DFT results

tetragonal MgAs4 [P4_12_12], temperature: 900, bands: hse06, carriers: electrons, doping: 19
functional: strained cells' levels (r2SCAN, without spin-orbit coupling)
electrons' deformation potential: 1.5 eV

AgGaTe2 [I-42d], temperature: 600, bands: hse06, carriers: electrons, doping: 19
functional: strained cells' levels (r2SCAN, without spin-orbit coupling)
electrons' deformation potential: 6.5 eV

tetragonal GaInTe5 [I-4], temperature: 600, bands: hse06, carriers: electrons, doping: 19
functional: strained cells' levels (r2SCAN, without spin-orbit coupling)
electrons' deformation potential: 1.2 eV

rhombohedral GaGeAsTe [R3m], temperature: 300, bands: hse06, carriers: electrons, doping: 19
functional: strained cells' levels (r2SCAN, without spin-orbit coupling)
electrons' deformation potential: 3.3 eV

Sb2Se3 [C2/m], temperature: 600, bands: hse06, carriers: electrons, doping: 19
functional: strained cells' levels (r2SCAN, without spin-orbit coupling)
electrons' deformation potential: 1.5 eV

orthorhombic InAsSe [Pnma]
functional: strained cells' levels (r2SCAN, without spin-orbit coupling)
electrons' deformation potential: 3.1 eV

ZnTe2 [Pa-3], temperature: 600, bands: hse06, carriers: electrons, doping: 19
functional: strained cells' levels (r2SCAN, without spin-orbit coupling)
electrons' deformation potential: 1.2 eV

ternary skutterudite Ge3Ir2Se3
functional: strained cells' levels (r2SCAN, without spin-orbit coupling)
electrons' deformation potential: 5.2 eV

orthorhombic In5As3Se3 [Pmm2]
functional: strained cells' levels (r2SCAN, without spin-orbit coupling)
electrons' deformation potential: 2.8 eV

rhombohedral magnesium telluride [R-3m], temperature: 900, bands: hse06, carriers: electrons, doping: 19
functional: strained cells' levels (r2SCAN, without spin-orbit coupling)
electrons' deformation potential: 1.6 eV

Zn2SnSiAs4 [I-42m], temperature: 900, bands: hse06, carriers: electrons, doping: 19
functional: strained cells' levels (r2SCAN, without spin-orbit coupling)
electrons' deformation potential: 4.1 eV

BaCu2SnTe4 [P3121], temperature: 600, bands: hse06, carriers: electrons, doping: 19
functional: strained cells' levels (r2SCAN, without spin-orbit coupling)
electrons' deformation potential: 2.2 eV

orthorhombic ordered Cs0.5Na0.5GaSb4 [Pmn2_1], temperature: 600, bands: hse06, carriers: electrons, doping: 19
functional: strained cells' levels (r2SCAN, without spin-orbit coupling)
electrons' deformation potential: 3.6 eV

cubic molybdenum trioxide [I23], temperature: 900, bands: hse06, carriers: electrons, doping: 19
functional: strained cells' levels (r2SCAN, without spin-orbit coupling)
electrons' deformation potential: 0.6 eV

rhombohedral InBiSe3 [R3m]
functional: strained cells' levels (r2SCAN, without spin-orbit coupling)
electrons' deformation potential: 1.3 eV

WMoTe4 [P-6m2], temperature: 900, bands: hse06, carriers: electrons, doping: 19
functional: strained cells' levels (r2SCAN, without spin-orbit coupling)
electrons' deformation potential: 2.1 eV

orthorhombic BiAuNa2 [Cmcm], temperature: 600, bands: hse06, carriers: electrons, doping: 19
functional: strained cells' levels (r2SCAN, without spin-orbit coupling)
electrons' deformation potential: 1.9 eV

In3AsSe6 [P-1]
functional: strained cells' levels (r2SCAN, without spin-orbit coupling)
electrons' deformation potential: 1.1 eV

tetragonal MgCu2O4 [I4_1/amd]
functional: strained cells' levels (r2SCAN, without spin-orbit coupling)
electrons' deformation potential: 1.2 eV

SnGeSeS [Pmc21]
functional: strained cells' levels (r2SCAN, without spin-orbit coupling)
electrons' deformation potential: 2.1 eV

rhombohedral ordered KNaSnSbI0.5Br0.5 [R3m], temperature: 600, bands: hse06, carriers: electrons, doping: 19
functional: strained cells' levels (r2SCAN, without spin-orbit coupling)
electrons' deformation potential: 2.1 eV

cubic AlRhFeTi [F-43m], temperature: 300, bands: hse06, carriers: electrons, doping: 19
functional: strained cells' levels (r2SCAN, without spin-orbit coupling)
electrons' deformation potential: 1.9 eV

Zn2Sn3Te5 [R3m], temperature: 600, bands: hse06, carriers: electrons, doping: 19
functional: strained cells' levels (r2SCAN, without spin-orbit coupling)
electrons' deformation potential: 3.5 eV

orthorhombic Cd2MgSb6 [F222], temperature: 600, bands: hse06, carriers: electrons, doping: 19
functional: strained cells' levels (r2SCAN, without spin-orbit coupling)
electrons' deformation potential: 2.9 eV

tetragonal PtSr4As2 [I-42d], temperature: 600, bands: hse06, carriers: electrons, doping: 19
functional: strained cells' levels (r2SCAN, without spin-orbit coupling)
electrons' deformation potential: 2.0 eV

CdI2-type nickel dioxide
functional: strained cells' levels (r2SCAN, without spin-orbit coupling)
electrons' deformation potential: 2.4 eV

Tl3InTe4 [I-42m], temperature: 600, bands: hse06, carriers: electrons, doping: 19
functional: strained cells' levels (r2SCAN, without spin-orbit coupling)
electrons' deformation potential: 1.0 eV

monoclinic SnPd3O8 [P2_1/c], temperature: 900, bands: hse06, carriers: electrons, doping: 19
functional: strained cells' levels (r2SCAN, without spin-orbit coupling)
electrons' deformation potential: 5.0 eV

tetragonal MgAg2SiTe4 [I-4], temperature: 900, bands: hse06, carriers: electrons, doping: 19
functional: strained cells' levels (r2SCAN, without spin-orbit coupling)
electrons' deformation potential: 3.3 eV

rhombohedral ordered PbSe0.5S0.5 [R-3m], temperature: 900, bands: hse06, carriers: electrons, doping: 19
functional: strained cells' levels (r2SCAN, without spin-orbit coupling)
electrons' deformation potential: 2.6 eV

cubic Ga12HgCs4Sb6P4 [I-43m], temperature: 900, bands: hse06, carriers: electrons, doping: 19
functional: strained cells' levels (r2SCAN, without spin-orbit coupling)
electrons' deformation potential: 2.7 eV

Cu2MoO4 [P2/c], temperature: 900, bands: hse06, carriers: electrons, doping: 19
functional: strained cells' levels (r2SCAN, without spin-orbit coupling)
electrons' deformation potential: 1.6 eV